First-principles data

We ran r²SCAN on LiNbO3-type zinc metastannate (space group R3c, rhombohedral) (under uniaxial strain of +1.5% in the [1-100] direction) and found that its strain averaged over the two transverse directions is -0.487 %.
We ran HSE06 on trigonal ordered MgS0.5Te0.5 (space group P3m1, trigonal) (under uniaxial strain of -1% in the [0001] direction) and found that its strain averaged over the two transverse directions is 0.308 %.
When Al5AsSb4 (space group R3m) (+2% uniaxial strain along [1-100]) is calculated with HSE06, the strain averaged over the two transverse directions is -0.471 %.
When rhombohedral YScIn2N4 (space group R3m, rhombohedral) (under uniaxial strain of -1% in the [0001] direction) is calculated with PBEsol, the strain averaged over the two transverse directions is 0.218 %.